Simulation summary

| crystal | system | method | remark | result |
|---|---|---|---|---|
| first intermediate in the aqueous cleavage of the B-N bond of B(NH2)2-NHB(NH2)2 (a cluster model of boron nitride) by OH⁻ | 3 further explicit waters, etchant at 1 mol/L, associative path; at this point: adduct | ωB97M-V/SMD//B3LYP-D4 | - | Wiberg bond index of the B–N bond to the leaving group 0.81; net atomic charge of the boron centre from intrinsic atomic orbitals 0.75 e; partial charge on the leaving nitrogen from intrinsic atomic orbital analysis -0.86 e; Wiberg index of the B–O bond just formed 0.76 |
| a rearranged form of amorphous Ta2O5 with OH, after adsorbing 4.7 HCl per nm² | 1.27 nm² cell | r²SCAN+rVV10 | a rebuilt layer, which a real surface needn't reach; from a provisional projection; one patch of a glass that a learned potential made; the starting surface has a lower form | initial-state average ICOHP of the back bonds to Ta left unbroken, for surface O that gains 1 added H neighbors -7.06 eV; final-state average ICOHP of the unbroken back bonds to Ta of surface O atoms having 1 added H neighbors -5.11 eV |
| layered hexagonal (held flat) Zn0.67Mg0.33O with Sc on 8.33% of the cation sites and compensating vacancies on 4.17% of the cation sites | stress-free, one quasi-random Zn26Mg16Sc4O48 cell | r²SCAN+rVV10 | - | Bader charge of Zn (average) 1.30 e; Bader charge of Mg (average) 1.74 e; Bader charge of Sc (average) 2.04 e; Bader charge of O (average) -1.46 e |
| amorphous 1:3:6 indium-gallium-zinc oxide | Ga atom (neighbours O at 1.86, 1.89 and 1.91 Å; H at 2.09 Å; nearest metal Zn at 3.07 Å; 2.09 Å from the defect) with the most spin in its sphere at an O vacancy holding one H (charge 0; as H on metal; the missing O was bonded to 2 Ga and 2 Zn; nearest metals Ga at 1.8 Å, Ga at 2.1 Å, Zn at 2.5 Å, Zn at 2.9 Å and Zn at 2.9 Å) | HSE06 on r²SCAN geometries | not checked against measurements; a learned potential made the glass; this method's Ga and In couplings were 30 to 70% too small in two measured radicals; the isotropic part lacks core polarization; this form is never the stable one in HSE06 | isotropic hyperfine parameter for ⁶⁹Ga 1448 MHz; smallest-magnitude principal component of the ⁶⁹Ga HFC tensor 1393 MHz; principal ⁶⁹Ga hyperfine coupling constant of intermediate magnitude 1395 MHz; ⁶⁹Ga hyperfine principal value (largest in magnitude) 1554 MHz |